the gas-phase protolysis MoCl4 + HI → MoCl3I + HCl; ωB97X-D3(BJ); S(TS) − S(separated reactants) at 298 K and 1 bar on the triplet path -134.8 J/(mol K); zero-point vibrational energy (ZPVE) contribution to the enthalpy of activation from the isolated reactants on the triplet surface 6.7 kJ/mol
cubic Rh (space group Fm-3m, No. 225), in biaxial tension in (110), equal strains in the plane, free along its normal; DFT (r2SCAN) (remark: run without spin, though a magnetic state lies lower at the highest stress; past the first instability in r2SCAN); in-plane normal stress σ_[001] at σ_max (+ for tension) 36.7 GPa; normal stress along the in-plane direction transverse to [001] at the highest stress (tensile positive, compressive negative) 37.7 GPa; min. Rh-Rh distance at max. stress (neighbors defined at zero strain) 2.52 Å; largest separation of initially neighboring rhodium atoms at the highest stress reached 3.06 Å
layered hexagonal Al0.67Sc0.33N, held flat, with Hf substituted on 18.8% of cation sites and 6.25% of cation sites left vacant for charge compensation, stress-free, one quasi-random Al20Sc16Hf9N48 cell; r2SCAN+rVV10; effective coordination number of aluminum 4.3; average bond length lav of Al 1.979 Å; effective coordination number of scandium 4.7; average bond length lav of Sc 2.127 Å; effective coordination number of hafnium 4.7; average bond length lav of Hf 2.092 Å
wurtzite GaN (space group P63mc), Sn on Ga's site, with the pure elements as reservoirs; rev-vdW-DF2 with HSE06 band edges (remark: not checked against measurements); E_form (EF at midgap) 1.53 eV; favoured charge state with the Fermi energy at the middle of the band gap 1 e
bare aluminum (111) facet, etch step CCl4(g) → CCl3 (near the surface, with no covalent bond to it) + Cl (on 1 Al) (CCl4 breaking its C-Cl bond), 1.10 nm² cell; RPBE//r2SCAN+rVV10 (remark: not checked against measurements); binding energy of the reactant on the surface before reaction (negative if bound) 0.17 eV
gaseous Ru(C6H6), name: (benzene)ruthenium; CCSD(T)//ωB97X-D3(BJ) (remark: not checked against measurements); vertical ionization energy 6.31 eV; ionization energy (adiabatic) 6.28 eV; vertical first electron affinity 0.55 eV; EA_adiab 0.61 eV; first VDE of the corresponding monoanion 0.56 eV
Ga-Zn-O in the amorphous phase (Ga:Zn at. ratio 5:1), O atom (bonded to 3 Ga; 3.10 Å from the defect) at an O vacancy holding two H (charge 0; as two H on metals; the missing O was bonded to 3 Ga; nearest metals Ga at 1.6 Å, Ga at 2.0 Å, Ga at 2.1 Å, Ga at 3.5 Å and Ga at 3.5 Å); DFT (r2SCAN) (remark: not checked against measurements; a learned potential made the glass; with the core hole its sign may differ); initial-state oxygen 1s core-electron binding energy minus its mean value in the film without defects -0.13 eV; defect-induced initial-state shift in the O 1s binding energy of the same atom -0.34 eV
PH3 on clean RuAl(110), coverage 1.00 per nm², intact; r2SCAN+rVV10 (remark: at best metastable, as a reacted form is lower in r2SCAN+rVV10); deformation energy of the surface 0.05 eV; deformation energy of the adsorbate 0.02 eV; interaction energy between the distorted adsorbate and distorted surface -1.97 eV; nonlocal vdW term of the adsorption energy -0.20 eV; ΔZPE of adsorption 0.09 eV; highest harmonic vibrational frequency of the adsorbate 2389 cm⁻¹
OH-terminated amorphous SiO2 (4.1 OH nm⁻²), reaction [C2H3O2]* + MoOCl4 → Cl* + [C2H3O2]MoOCl3 at a full inhibitor layer of acetic acid (bound by AcOH + OH* → C2H3O2* + H2O; 3.4 per nm²), 1.45 nm² cell; optB88-vdW//r2SCAN+rVV10 (remark: not checked against measurements; one patch of a glass that a learned potential made; the slab has a lower form); ΔE_rxn (separated reactants → adsorbed products) -0.54 eV; reaction energy to the fully separated products, referenced to the separated reactants 0.23 eV
the aqueous cleavage of the Si-O bond of SiF2-O in the ring SiF2O(SiH2O)3 (a cluster model of SiO2) by HF, 3 further explicit waters, etchant at 1 mol/L, an alternative to the lowest path found, associative path; ωB97M-V/SMD//B3LYP-D4 (remark: this method missed its lab check); Gibbs free energy barrier at 25 °C (largest rise from the reactants or any preceding minimum) 42.8 kJ/mol
(CH3)3CN(ads) → CH3C(CH2)(CH3)N(ads) + H(ads) on tetragonal MoSi2(112) (Si termination, Si precoverage 16.9 nm⁻²), 1.24 nm² cell; r2SCAN+rVV10//rev-vdW-DF2 (remark: not checked against measurements; the surface itself rearranges; the layer rearranges into a lower form than its reference; the layer has a lower arrangement that the search missed); reaction energy relative to isolated adsorbed species, without coadsorbate interactions -0.77 eV
SiHCl2* dissociation to SiCl2* + H* on Si-terminated IrSi(011) (cell axes ordered b < a < c); harmonic transition-state theory on optB88-vdW//rev-vdW-DF2 (remark: the same calculation in rev-vdW-DF2 missed its lab check on barriers; a lower path, on which other bonds change too, may exist); log₁₀ of the forward rate constant kf (s⁻¹) at 200 °C 9.1; log₁₀ of the forward rate constant kf (s⁻¹) at 300 °C 9.9; log₁₀ of the forward rate constant kf (s⁻¹) at 400 °C 10.4; log10 of the reverse rate coefficient in s⁻¹ per surface site at 300 °C, for unit coverages of the reacting species 7.2
aqueous cleavage of the Si-O bond of Si(OH)3-OAl(OH)3⁻ (a cluster model of a silicate of Al) by H3PO4, 3 further explicit waters, etchant at 1 mol/L, associative path; r2SCAN-D4/SMD//B3LYP-D4 (remark: this method missed its lab check; the change with temperature is unreliable; the metal has fewer neighbors than in many solids, so may react far more easily than its film; the metal may hold too few waters; forms with a further bridge, which can be much lower, were left out); log10 of the pseudo-first-order Eyring rate constant per bond in s⁻¹ at 80 °C and 1 mol/L etchant 1.2; log10 of the pseudo-first-order Eyring rate constant per bond in s⁻¹ at 160 °C and 1 mol/L etchant 3.3
vacancy of N beside a vacancy of N in free-standing monolayer h-BN; r2SCAN+rVV10 + spin-orbit coupling (remark: such values missed their lab check); (+/2+) double donor level above the valence band -1.61 eV; position of the +2/+1 defect transition level relative to E_vac -7.65 eV; (0/+) donor level above the valence band 0.35 eV; position of the +1/0 defect transition level relative to E_vac -5.69 eV; acceptor ionization energy (-/0) 3.84 eV; position of the 0/-1 defect transition level relative to E_vac -2.20 eV
clean (0001) surface of cobalt, TiCl4 adsorbed, 0.84 nm² cell; transition-state theory on rev-vdW-DF2//r2SCAN+rVV10 (remark: this method missed its lab check on desorption); Arrhenius activation energy for molecular desorption (250 °C) 2.25 eV; log10 of the rate constant for non-dissociative desorption in s⁻¹ at 150 °C -9.8; log10 of the rate constant for non-dissociative desorption in s⁻¹ at 250 °C -4.7; log10 of the rate constant for non-dissociative desorption in s⁻¹ at 350 °C -1.2; log10 of the rate constant for non-dissociative desorption in s⁻¹ at 450 °C 1.3
rocksalt YBi (space group Fm-3m, No. 225); PBEsol + Boltzmann transport with electron-phonon scattering (remark: the same calculation in r2SCAN missed its lab check on Hall coefficients for a constant mean free path; without dispersion, so weakly bound layers or chains may lie too far apart); 295 K ordinary Hall coeff. (low field, − for electrons, + for holes) 11.5 ×10⁻¹⁰ m³/C; phonon-limited μH(295 K) 57 cm² V⁻¹ s⁻¹
aqueous oxidation of the Si-Si bond of Si(GeH3)(SiH3)(OH)-SiH3 (a cluster model of SiGe) by peracetic acid, 3 further explicit waters, etchant at 1 mol/L, multistep oxidation; ωB97M-V/C-PCM//B3LYP-D4 (remark: this method missed its lab check); G(reactant complex) − G(separated reactants) at 25 °C 30.0 kJ/mol; free energy of TS1 with respect to the isolated reactants at 25 °C (Si–O formation with 2 H transfers) 90.3 kJ/mol; Gibbs free energy of the first intermediate (adduct) relative to the separated reactants at 25 °C 85.4 kJ/mol; Gibbs free energy of the second transition state (H transfer) relative to the separated reactants at 25 °C 81.7 kJ/mol; free energy of intermediate 2 (an adduct) with respect to the isolated reactants at 25 °C 80.4 kJ/mol; Gibbs energy of the third transition state relative to the separated reactants (Si-O forms, Si-Si breaks, O-O breaks and 3 H transfers, 25 °C) 100.4 kJ/mol
HCHO adsorbed on Si-terminated PtSi(011) (axes b < a < c); detailed balance with unit sticking on optB88-vdW//rev-vdW-DF2 (remark: the same calculation in rev-vdW-DF2 missed its lab check on binding energies); desorption rate constant at 200 °C, log10(k/s⁻¹) -3.1; desorption rate constant at 300 °C, log10(k/s⁻¹) 0.4; desorption rate constant at 400 °C, log10(k/s⁻¹) 2.9
In2O3 in the amorphous state, O atom (bonded to 3 In at 2.08 to 2.12 Å), defect-free, quenched sample 3; LAK on r2SCAN geometries (remark: such values missed their lab check; a learned potential made the glass); ¹⁷O NMR quadrupolar coupling parameter C_Q 4.49 MHz
solid Zn(C9H16NO2)2 (C9H16NO2 has SMILES CCOC([O-])=CC(C)=NC(C)C), molecular crystal, space group P21/c, 4 formula units per primitive cell; r2SCAN-D4//rev-vdW-DF2 (remark: the same calculation in rev-vdW-DF2 missed its lab check on differences between like compounds); sublimation energy at 0 K without ZPE 128.5 kJ/mol; enthalpy of sublimation at 298 K, estimated as the static sublimation energy minus 2RT 123.5 kJ/mol; ΔE_disp (D4 part of the static sublimation energy) 82.6 kJ/mol
oxygen vacancy near the a-HfO2/a-In2O3 interface, 2.0 Å into the amorphous HfO2 from interface 1; DFT (r2SCAN) (remark: one site in one model; shallow levels aren't counted; a lower structure may be missing); only stable charge state within the gap of amorphous In2O3 2 e
amorphous In-Ga-Zn oxide (In:Ga:Zn = 2:1:1), O atom (bonded to 2 In, 1 Ga and 1 Zn; 3.82 Å from the defect) at an O vacancy holding two H (charge 0; as two H on metals; the missing O was bonded to 4 In; nearest metals In at 1.9 Å, In at 2.4 Å, In at 2.6 Å, In at 3.5 Å and In at 3.6 Å); LAK on r2SCAN geometries (remark: such values missed their lab check; a learned potential made the glass; includes a lasting rearrangement of the glass); ¹⁷O NMR quadrupolar coupling parameter C_Q 2.60 MHz
abstraction MoO2Cl2(g) + H(g) → MoO2Cl(g) + HCl(g); ωB97X-D3(BJ); entropy of the doublet transition state relative to the separated reactants at 298 K and 1 bar -95.8 J/(mol K); zero-point energy correction to the activation enthalpy from separated reactants (doublet pathway) 5.6 kJ/mol
OH-terminated amorphous HfO2 (6.7 OH nm⁻²), reaction O-[C4H12NSi]* + HfCpCl3 → O-Hf(C5H5)Cl2* + [C4H12NSi]Cl (HfCpCl3 = trichloro(cyclopentadienyl)hafnium) at a full inhibitor layer of bis(dimethylamino)dimethylsilane (bound by SiMe2(NMe2)2 + H* → SiC4H12N* + C2H7N; 1.7 per nm²), less one molecule per cell,, 1.19 nm² cell, gas at 10 Pa; transition-state theory on HSE06-D3(BJ)//r2SCAN+rVV10 (remark: not checked against measurements; one patch of a glass that a learned potential made; with estimated vibrations); log10 of the site-normalised net rate (s⁻¹) at 150 °C, parallel reactions not considered -18.7; log10 of the site-normalised net rate (s⁻¹) at 250 °C, parallel reactions not considered -13.4; log10 of the site-normalised net rate (s⁻¹) at 350 °C, parallel reactions not considered -11.6